DFT results

crystal  space group  method  result
orthorhombic TaW4N5  Amm2  r²SCAN  lattice parameter a 2.885 Å; lattice parameter b 14.36 Å; unit-cell parameter c 4.971 Å; volumetric mass density 15.91 g/cc; mean nearest-neighbour distance 2.191 Å
Ta5MoSi2  P-4m2  r²SCAN  volume per atom 16.2 Å³/atom
Mg2BeHgZn2Te6  C2  PET-OMat-S (machine-learned potential)  volume per atom 30.9 Å³/atom
Li3TaS4  P-43m  PET-MAD-S 1.6 (machine-learned potential)  bulk modulus 12 GPa